DFT results

Mo$_2$Nb$_6$CN (Fm-3m) by r2SCAN => theoretical density 8.27 g cm⁻³, decomposition energy (negative if stable) 373 meV per atom, cohesive energy 6.40 eV atom⁻¹, density of states at the Fermi level 1.36 per eV per atom
AlN$_3$ (C2) by r2SCAN => maximum atomic magnetic moment μ$_{max}$ 0.28 μ_B, J$_s$ 0.00 T
Y2Co3Al (R-3m), double counting: fixed, bands: r2scan, kelvin: 600 by r²SCAN+DMFT at 600 K with a fixed double counting => spectral weight on magnetic ions normalised to the total at the poorer edge of the DMFT energy gap, assigned 0 if there is no gap or a broad band sets it 0.00 %
NbCu$_5$O$_4$ (P2$_1$/c) by r2SCAN (remark: the magnetic order is undecided) => total magnetic moment per atom 0.0 μB/atom
Bi2MnO6 (P312) by r2SCAN => spin-spiral stabilization energy relative to the most stable collinear configuration 1.8 meV per magnetic atom, spin rotation per unit length along the spiral propagation direction 562 ° per nm, spin-spiral period 6 Å, angle away from parallel or antiparallel alignment for the spiral's nearest rotating spins 17 °
ZrMn$_2$O$_4$ (P4$_1$22) by r²SCAN+U => theoretical density 4.92 g cm⁻³, decomposition energy (negative if stable) 25 meV per atom
WMn$_2$O$_6$ (P321) by r²SCAN+U (remark: the magnetic order is undecided) => maximum atomic magnetic moment μ$_{max}$ 3.46 μ_B, J$_s$ 0.96 T, ferromagnetic stabilization energy relative to the lowest competing magnetic order 0.0 meV per magnetic atom
ThFeRu2B2 (P-6m2) by r2SCAN => total magnetic moment per atom 0.0 μB/atom
KOsO3 (R-3) by r2SCAN => mean atomic volume 15 Å³ per atom
Au$_4$Ti (I4/m), double counting: fixed, bands: pbesol, kelvin: 600 by PBEsol+DMFT at 600 K with a fixed double counting, paramagnetic => energy gap from paramagnetic DMFT 0.0 eV, ratio of the DMFT effective mass to the band mass 1.33, linear specific-heat coefficient γ (DMFT, per f.u.) 9.5 mJ/(mol K²), largest long-time local moment (z component, paramagnetic DMFT) 0.38 μ_B, largest equal-time local moment along one axis in DMFT 1.69 μ_B
Ni14O13F2 (Immm) by r²SCAN+U+rVV10 => bulk modulus B 188 GPa
OsFeCo$_2$O$_6$ (R3) by r²SCAN+U => ΔH$_f$ -1.4 eV atom⁻¹
SnCr$_2$Se$_5$ (P-6m2) by r²SCAN+rVV10 => calculated band gap E$_g$ 0.1 eV
BiMn (P4/mmm) by r²SCAN with spin-orbit coupling in second variation => μ$_{orb}$ of the most magnetic atom (r2SCAN) 0.042 μ_B
Cd2Zn3Se5 (I-4m2) by r2SCAN => theoretical density 5.41 g cm⁻³, decomposition energy (negative if stable) 14 meV per atom, cohesive energy 2.72 eV atom⁻¹
SnInNaO$_4$ (Pnma) by HSE06 => calculated direct band gap 2.83 eV, theoretical density 6.12 g cm⁻³